DFT results

| formula | space group | theory | remark | net spin moment [μ_B/atom] |
|---|---|---|---|---|
| Th3Au4Sn4 | I-42m, tetragonal | r2SCAN meta-GGA | - | 0.00 |
| YMnFeO4 | P2/m, monoclinic | r2SCAN meta-GGA | - | 0.00 |
| Mg2Zn16P6Se9 | F222, orthorhombic | r2SCAN+rVV10 | - | 0.00 |
| IrAl2 | Fm-3m, cubic | r2SCAN meta-GGA | - | 0.00 |
| Y8Ru3Pd21 | Fm-3m | r2SCAN meta-GGA | the magnetic order is undecided | 0.00 |
| Li2Mo3S4 | P-1, triclinic | r2SCAN meta-GGA | - | 0.00 |
| Cd2NbSbO7 | Imma | r2SCAN meta-GGA | - | 0.00 |
| LaPtIn | P-62m, hexagonal | r2SCAN meta-GGA | - | 0.00 |